Simulation summary

an adatom of H on free-standing monolayer GaS was studied in r2SCAN+rVV10, where its equilibrium charge state at midgap equals 1 e. The reaction N-H* + SiH2I2 → N-SiHI2* + H2 (first ligand exchange) on β-Si₃N₄(0001) surface with 6.0 NH₂/nm² and 6.0 NH/nm² (cell area 1.50 nm²) was studied in transition-state theory on r2SCAN+rVV10 (remark: this method missed its lab check on barriers), where its log10 reaction rate (s⁻¹ per free site, from the gas, 1 Torr, 100 °C) equals -10.1, its log10 reaction rate (s⁻¹ per free site, from the gas, 1 Torr, 200 °C) equals -8.0, its log10 reaction rate (s⁻¹ per free site, from the gas, 1 Torr, 300 °C) equals -6.6, its log10 reaction rate (s⁻¹ per free site, from the gas, 1 Torr, 400 °C) equals -5.6, its log10(kf/s⁻¹) at 100 °C starting from the adsorbed pre-reaction complex equals -4.9 and its log10(kf/s⁻¹) at 200 °C starting from the adsorbed pre-reaction complex equals -1.1. Within rev-vdW-DF2, tmm adsorbed on Al-terminated θ-CuAl2(001) (tmm: trimethylenemethane) is found to have a shortest interfacial C–Al bond, adsorbate C to surface Al of 2.07 Å and a largest C-C bond length inside the adsorbate of 1.45 Å. Within HSE06 on r2SCAN geometries, an O atom (bonded to 1 Ga and 3 Zn at 1.86 to 2.08 Å) in amorphous In-Ga-Zn oxide (In:Ga:Zn = 1:1:4) (defect-free, quenched sample 4) (remark: such values missed their lab check; a learned potential made the glass) is found to have an oxygen-17 quadrupolar coupling C_Q of -3.00 MHz. Ti-substituted wurtzite ZnO (cation-site fraction 4.17%) with compensating cation vacancies (cation-site fraction 4.17%) (fully relaxed Zn₄₄Ti₂O₄₈ supercell, one special quasi-random structure) was studied in DFT-r2SCAN (remark: not checked against measurements), where its square of the thickness-mode electromechanical coupling factor kt equals 9.2 %. Within optB88-vdW//r2SCAN+rVV10, the reaction C8H18O3P* + H2 → OctPO3H2 + H* at a full inhibitor layer of octylphosphonic acid (bound by OctPO3H2 + OH* → PC8H18O3* + H2O; 0.7 per nm²) on model SiOCH: methylated a-SiO₂, 2.8 Si-CH₃ nm⁻², 1.4 OH nm⁻² (surface cell area 1.45 nm²) (remark: r2SCAN+rVV10 missed its lab check on layers' densities and losses; crowded by its periodic images; one patch of a glass that a learned potential made; the slab may have a lower form) is found to have a surface reaction barrier starting from the adsorbed state of 1.65 eV and an ETS relative to the separated reactants of 1.44 eV. the reaction Mo(CO)₆(gas) + 2/3 Si₃H₈(gas) ⟶ MoSi₂(solid) + 6 CO(gas) + 8/3 H₂(gas) was studied in RPBE//rev-vdW-DF2 (remark: this method missed its lab check, putting depositions too far uphill), where its ΔE_elec of reaction equals 3.01 eV, its reaction free energy ΔG(T = 200 °C, pi = 1 bar for each gas) equals -1.66 eV, its reaction free energy ΔG(T = 300 °C, pi = 1 bar for each gas) equals -2.55 eV and its reaction free energy ΔG(T = 400 °C, pi = 1 bar for each gas) equals -3.42 eV. An I atom (in H2ISi; bonded to Si) of reacted SiH2I2 (split into ClH2ISi (with Cl from the slab, with no bond to the surface) and I (on Si)) on Cl–Si(100)(2×1) with one Si–Cl bond per dimer atom (surface coverage 0.85 nm⁻²) was studied in PBEsol ΔSCF on r2SCAN+rVV10 geometries (remark: not checked against measurements; other products may be lower), where its I 3d5/2 binding energy shift relative to I bonded to Si in gas-phase SiH₂I₂ equals -0.75 eV.